First-principles data

## alpha-SnO (P4/nmm), sheet, 1 layer
LDA results
energy of cleavage: 0.57 J/m²

## antifluorite Mg2Ge (Fm-3m), (111) surface, 7.3 Å film
HSE06+D3(BJ) results
computed direct gap Eg,dir: 1.337 eV
expt.: bulk Mg2Ge (antifluorite, Fm-3m): smallest direct gap = 1.64 eV (E0 transition at k = 0, tentative assignment, electroreflectance)

## Bi2Te3-type In₂Te₃
PBE+D3(BJ) results
unit cell dimension a: 4.284 Å
lattice constant c: 28.29 Å
crystallographic density Dx: 6.783 g/cm³
mean NN distance: 2.950 Å
mean layer spacing: 9.431 Å
expt.: a = 4.27, c = 29.65 Å (tetradymite type, high-pressure phase); In2Te3 (α, F-43m): density = 5.79 g/cm³ (300 K)

## tetragonal V₅B₂Si (I4/mcm), chlorine on the boron site, 12.5% Cl
r2SCAN results
density of states within about 0.4 eV of the Fermi energy: 0.382 states/eV per atom

## rhombohedral Li₃InGa (R3m)
RPBE results
formation energy: -0.29 eV per atom

## monoclinic PbAlGaO₄ (Cc)
SevenNet-l3i5 (machine-learned potential) results
V/N: 15.3 Å3/atom

## cubic Mg₃Bi (Pm3̄m)
PBE+D3(BJ) results
density of states within about 0.2 eV of the Fermi energy: 0.363 states/eV per atom
average Fermi velocity: 11.31 10⁵ m/s

## rhombohedral TaRu (112̄0) (R3̄m), 7.3 Å film
PBEsol results
work function φ: 4.09 eV

## Si₃N₄, (0001) slab, about 7 Å thick, with As for the outermost N
PBEsol results
ionization potential: 5.36 eV

## rhombohedral BiInSe₃ (R3m), 2D slab, 1 layer
PBE+D3(BJ) results
mean NN distance: 2.795 Å
thickness between the outermost atoms: 6.713 Å
unit cell dimension a: 4.039 Å

## hexagonal InTe (P6̄m2), 2D slab, 3 layers
PBE+D3(BJ) results
energy of cleavage: 0.31 J/m²

## orthorhombic FeCoB₂ (0 1 0) (Amm2), 4.3 Å film
PBE results
γ_surf: 3.18 J/m²